DFT results

formula & space group & case & method & remark & conduction band minimum below the vacuum level [eV] & experimental value \\
\hline
GaInSSe & R3m & sheet, 1 layer & rev-vdW-DF2 & doubtful & 4.81 & - \\
β-SnTe & - & (001) face, 9.4 Å film & GGA-PBEsol & - & 3.93 & SnTe (cubic, Fm-3m): electron affinity 4.5 eV (298 K) \\
LaY3O6 & Cm & (010) surface, 3.7 Å film & GGA-PBEsol & - & 1.84 & - \\
ordered Ge$_{0.75}$Si$_{0.25}$ & P3m1 & (11$\bar{2}$0) face, 9.9 Å film, hydrogen-capped & PW91 & - & 3.44 & - \\